DFT results

Formula	Space group	System	measured	Method	Remark	Result
AlZnZr3	Cmcm	-	-	DFT-r2SCAN	-	absorptive part of the interband relative permittivity at 3 eV 15; absorptive part of the interband relative permittivity at 5 eV 8.0
Al3Cu7Ca2	P2/m	-	-	DFT-r2SCAN	metallic, and in good metals electrons carry most of the heat	electronic part of the thermal conductivity at 300 K derived from the electrical resistivity via the W–F law 63 W/mK; Pugh ratio (K/G) 2.02; vl 5.46 km s⁻¹; speed of sound (transverse waves) 2.98 km s⁻¹; Debye velocity 3.32 km s⁻¹; Debye temp. 395 K; minimum lattice thermal conductivity 1.0 W/mK
Sc12Ni6Zn	Im-3	-	-	DFT-r2SCAN	-	bulk modulus 79 GPa
ZrTi2Pd4Sb4	I-42m	-	-	DFT-r2SCAN	-	mh (∥ ab) 0.95 mₑ; c-axis hole mass mh,c 1.1 mₑ
PuYSr2O6	P21/c	-	-	DFT-r2SCAN	-	volume 15.2 Å³ per atom
Cu2MgSi2	I4/mmm	-	-	DFT-r2SCAN	-	orbital-resolved DOS at EF for Cu 3d (eV⁻¹ per Cu atom) 0.15; orbital-resolved DOS at EF for Si 3p (eV⁻¹ per Si atom) 0.50
IrMgBaSi	P4/nmm	-	-	DFT-r2SCAN	-	absolute value of eQV_zz/h at the magnesium nucleus 2.55 MHz; highest Mg NQR frequency 0.764 MHz; Si-site Vzz -0.59 ×10²¹ V/m²; EFG asymmetry (Si) 0.00
PtCaF5	C2/c	-	-	DFT-HSE06	-	computed Eg^dir 3.05 eV
MnHo6Te2	P-62m	-	-	r2SCAN+rVV10	-	net magnetisation without the 4f contribution 0.78 μB per formula unit; μ₀M (excl. 4f moments) 0.038 T; Fermi-level spin polarization in percent (4f moments excluded) 9
CuSc	Pnma	-	-	DFT-r2SCAN	-	orbital-resolved DOS at EF for Sc 3d (eV⁻¹ per Sc atom) 0.95; orbital-resolved DOS at EF for Cu 3d (eV⁻¹ per Cu atom) 0.075
Cs2CrUO6(IO3)2	P21/c	-	-	DFT-r2SCAN	-	Cr-site Vzz -1.31 ×10²¹ V/m²; EFG asymmetry (Cr) 0.49; absolute value of eQV_zz/h at the chromium nucleus 4.74 MHz; highest Cr NQR frequency 2.46 MHz; U-site Vzz 90.0 ×10²¹ V/m²; EFG asymmetry (U) 0.32
NpCa2Cs2O6	C2/m	-	-	DFT-r2SCAN	-	volume 19.6 Å³ per atom
PbMg2	Fm-3m	-	-	r2SCAN shifted to the HSE06 gap	-	absorption coefficient at 589 nm from direct transitions 33 per μm; theoretical maximum power conversion efficiency of a 0.5 μm thick solar cell from direct absorption 1.5 %
Mo3PdPtN	P213	-	-	DFT-r2SCAN	-	absorptive part of the interband relative permittivity at 0.5 eV 135; absorptive part of the interband relative permittivity at 0.75 eV 75; absorptive part of the interband relative permittivity at 1 eV 69; absorptive part of the interband relative permittivity at 1.25 eV 52; absorptive part of the interband relative permittivity at 1.5 eV 51; absorptive part of the interband relative permittivity at 2 eV 43
NpMnBr5	C2/c	-	-	r2SCAN+U	-	Bader volume averaged over Mn sites 15.4 Å3; Bader volume averaged over Np sites 22.4 Å3; Bader volume averaged over Br sites 42.8 Å3
Ni2IrB	Cmcm	-	-	DFT-r2SCAN	-	hyperbolic bandwidth 0.00 eV; mean imaginary dielectric constant ε₂ due to interband transitions at wavelengths of 800 to 2500 nm 60
Bi2Rb3Cs3	P3m1	-	-	r2SCAN+rVV10 shifted to the HSE06 gap	-	n∞ 2.77; high-frequency dielectric constant 7.65; refractive index at 589 nm 2.42; optical birefringence (λ → ∞) 0.154; refractive-index anisotropy at 589 nm 0.202; photon energy at which the direct absorption coefficient reaches 1 μm⁻¹ 0.68 eV
NiMoTi2	P4/mmm	-	-	DFT-r2SCAN	-	NN Ti–Mo separation 2.66 Å; NN Ti–Ni separation 2.66 Å
Sr2Ti2Sb2OF2	I4/mmm	-	-	DFT-r2SCAN	-	O-site Vzz -1.98 ×10²¹ V/m²; EFG asymmetry (O) 0.36; absolute value of eQV_zz/h at the oxygen nucleus 1.23 MHz; highest O NQR frequency 0.359 MHz; F-site Vzz 0.65 ×10²¹ V/m²; EFG asymmetry (F) 0.13
RhPtZnGa	Pmmm	-	-	DFT-r2SCAN	-	small-sphere absorption in water over the 400–700 nm range 17 μm²/μm³; small-sphere absorption in water over the 700–1350 nm range 5.8 μm²/μm³
SrSeO4	I41/a	-	-	DFT-r2SCAN	-	O-site Vzz 17.7 ×10²¹ V/m²; EFG asymmetry (O) 0.10; absolute value of eQV_zz/h at the oxygen nucleus 10.9 MHz; highest O NQR frequency 3.28 MHz
Zn2IrY8	C2/m	Mössbauer hyperfine parameters of 193Ir	-	DFT-r2SCAN	-	Ir isomer shift relative to Ir metal 2.25 mm/s
C34H30N4O2	P-1	-	-	DFT-HSE06	-	computed Eg^dir 4.48 eV; computed Eg (with SOC) 4.42 eV
CaCuAl4	Cmcm	-	-	DFT-r2SCAN	-	unscreened intraband plasma energy 4.82 eV; minimum unscreened plasma energy over polarizations 3.67 eV; lowest plasmon frequency 14.32 eV; plasmonic figure of merit −ε′/ε″ at 633 nm 0.12; solar absorptance of an opaque sample 33 %; visible light transmittance of a 10 nm film 13 %
Cu2Ca4BaN4	P4/ncc	-	-	r2SCAN shifted to the HSE06 gap	-	n∞ 2.48; high-frequency dielectric constant 6.17; refractive index at 589 nm 2.86; optical birefringence (λ → ∞) 0.191; refractive-index anisotropy at 589 nm 0.544; photon energy at which the direct absorption coefficient reaches 1 μm⁻¹ 1.52 eV
Hf4YS8	R-3m	-	-	DFT-r2SCAN	-	CIELAB lightness 51; a* (CIELAB colour) -1; b* (CIELAB color) -14; CIELAB chroma 14
AlNaSiO4	Pca21	-	AlNaSiO4 (calcium ferrite type, Pnma): bulk modulus = 220 GPa (K' = 4.1, compression to 40 GPa)	DFT-r2SCAN	-	band gap pressure coefficient 87.1 meV/GPa; computed band gap volume deformation potential -5.24 eV; computed V(∂Eg^dir/∂V) -5.24 eV; K 60.2 GPa
C5H5BF3NO	P-1	-	-	r2SCAN with spin–orbit coupling	-	magnitude of the valence-band spin splitting 0.00 meV; spin-splitting parameter α of the valence band 0.00 eV Å; conduction band spin-splitting energy 0.00 meV; linear spin-splitting coefficient of the conduction band 0.00 eV Å
BiCa4AsO	I4mm	-	-	DFT-r2SCAN	-	electron density-of-states effective mass 0.37 mₑ; effective conduction band density of states (300 K) 5.6e+18 per cm³; energy distance from the lowest conduction band to the next 0.33 eV; effective mass (holes) 0.42 mₑ; hole density-of-states effective mass 1.0 mₑ; effective density of states at the valence band edge at 300 K 2.6e+19 per cm³
Au3SbS3	R3c	-	-	r2SCAN shifted to the HSE06 gap	-	n∞ 3.07; high-frequency dielectric constant 9.43; refractive index at 589 nm 3.58; optical birefringence (λ → ∞) 0.006; refractive-index anisotropy at 589 nm 0.107; photon energy at which the direct absorption coefficient reaches 1 μm⁻¹ 2.34 eV
TcTa	Pm-3m	-	-	DFT-r2SCAN	-	CIELAB lightness 83; a* (CIELAB colour) -3; b* (CIELAB color) 4; CIELAB chroma 6
Ti3Sc	Cmcm	-	-	DFT-r2SCAN	-	Ti–Ti nearest-neighbor distance 2.92 Å; NN Sc–Ti separation 2.96 Å